{"formula": "SnSeTe", "case": "sheet", "xc": "r2SCAN", "remark": "doubtful", "electron affinity [eV]": 5.2}
{"formula": "hafnium silicate", "sg": "F4̄3m", "xc": "PBEsol", "bulk modulus K [GPa]": 113}
{"formula": "B₂NAs", "sg": "P4̄m2", "case": "+1% (110) biaxial strain", "xc": "rSCAN", "remark": "doubtful: the gap is so narrow that the bands may be crossed or inverted", "calculated Eg [eV]": 0.1}
{"formula": "ordered Mg₀.₇₅Zn₀.₂₅S", "sg": "C2/m", "case": "-2.4% (010) biaxial strain", "xc": "PET-OMat-S (machine-learned potential)", "average volume per atom [A^3/atom]": 17}
{"formula": "Ni₅Zn₂Al₃", "sg": "P4/mmm", "case": "+1% (100) biaxial strain", "xc": "LDA", "electronic density of states near the Fermi level (within about 0.2 eV) [states/eV per atom]": 0.479}
{"formula": "TiPtTe₄", "sg": "P2/m", "xc": "r2SCAN", "electronic density of states near the Fermi level (within about 0.2 eV) [states/eV per atom]": 0.449, "spin polarisation near the Fermi level [%]": 39.50, "largest local spin magnetic moment μ_spin [μB]": 0.249}
{"formula": "layered LiCoO2", "sg": "R-3m", "xc": "PBEsol", "remark": "doubtful", "static dielectric constant ε0": 16}
{"formula": "GaB4P5", "sg": "Cm", "case": "+2.4% biaxial strain in the (001) plane", "xc": "PBEsol", "hole conductivity effective mass (directional harmonic mean) [m_0]": 0.316, "strain energy per atom [meV per atom]": 14.77, "half-trace of the in-plane stress tensor (compression negative) [GPa]": 7.402}
{"formula": "Ru₂FeNi", "sg": "C2/m", "case": "-1.2% (001) biaxial strain", "xc": "PBEsol", "maximum distance from Fe to its first-shell neighbors [angstrom]": 2.615, "(001) out-of-plane strain [%]": 1.085}
{"formula": "ordered InGa₀.₅Al₀.₅O₃", "sg": "R3", "xc": "PBEsol", "remark": "doubtful", "hole conductivity effective mass (directional harmonic mean) [m_0]": 1.855}
{"formula": "ordered MnS₀.₅Se₀.₅", "sg": "C2/m", "case": "[001] axis strained by +1.6%, remaining dimensions unchanged", "xc": "PBEsol", "remark": "doubtful", "me* [m_0]": 0.83}
{"formula": "FePtPd2", "sg": "Fm-3m", "xc": "PBEsol", "average volume per atom [A^3/atom]": 14}